Calculations on WMoS2Se2 (P-6m2, hexagonal) (under biaxial strain of -0.5% in the (0001) plane) with r2SCAN+D3(BJ)-ATM yield a strain energy Es of 0.809 meV atom⁻¹ and an average in-plane stress (σxx + σyy)/2 (tensile > 0) of -1.347 GPa. Calculations on GaBNP (P-6m2) (+0.8% uniaxial strain along [11-20]) with revPBE+D3(BJ) yield a strain energy Es of 1.066 meV atom⁻¹ and a σ (uniaxial, tension positive) of 3.017 GPa. Calculations on LiAsF6 (R-3) (+2.25% shear strain between [11-20] and [1-100]) with PBEsol yield a strain energy Es of 0.330 meV atom⁻¹ and a τ of 0.402 GPa. With PET-OMat-S+D3(BJ) (machine-learned potential), we obtain for TiSi2O6 (C222, orthorhombic) (under biaxial strain of +2% in the (001) plane) a strain energy Es of 4.035 meV atom⁻¹ and an average in-plane stress (σxx + σyy)/2 (tensile > 0) of 2.091 GPa. With PBE+D3(BJ), we obtain for CuPt-ordered InGaAs2 (under biaxial strain of +1.5% in the (0001) plane) a strain energy Es of 4.426 meV atom⁻¹ and an average in-plane stress (σxx + σyy)/2 (tensile > 0) of 1.782 GPa. With PET-OMAD-S (machine-learned potential), we obtain for FeNiB2 (Pmn2_1, orthorhombic) (under biaxial strain of +2% in the (001) plane) a strain energy Es of 8.710 meV atom⁻¹ and an average in-plane stress (σxx + σyy)/2 (tensile > 0) of 8.801 GPa. With PBEsol, we obtain for rock-salt YN (Fm-3m) (-1.6% uniaxial strain along [110]) a strain energy Es of 3.750 meV atom⁻¹ and a σ (uniaxial, tension positive) of -5.059 GPa. Calculations on willemite-II Si3N4 (biaxially strained by +1% in the (111) plane, cell otherwise fixed) with SevenNet-l3i5+D3(BJ) (machine-learned potential) yield a strain energy Es of 3.887 meV atom⁻¹ and an average in-plane stress (σxx + σyy)/2 (tensile > 0) of 6.370 GPa. Calculations on SiO2 (C2/c, monoclinic) (uniaxial ε_[100] = -2.25%, ε⊥ = 0) with Tersoff (force field) yield a strain energy Es of 3.270 meV atom⁻¹ and a σ (uniaxial, tension positive) of -2.947 GPa. Calculations on wurtzite GaAs (P6_3mc, hexagonal) (-0.75% [11-20] uniaxial strain) with GFN1-xTB (tight binding) yield a strain energy Es of 0.345 meV atom⁻¹ and a σ (uniaxial, tension positive) of -0.628 GPa. Calculations on HfZrO4 (P-4m2, tetragonal) (under biaxial strain of -1% in the (001) plane) with SevenNet-0+D3(BJ) (machine-learned potential) yield a strain energy Es of 3.701 meV atom⁻¹ and an average in-plane stress (σxx + σyy)/2 (tensile > 0) of -5.283 GPa. Calculations on SnSi2CGe2 (Imm2) (+1.2% biaxial strain in the (010) plane) with PET-OMAD-S (machine-learned potential) yield a strain energy Es of 3.010 meV atom⁻¹ and an average in-plane stress (σxx + σyy)/2 (tensile > 0) of 2.150 GPa.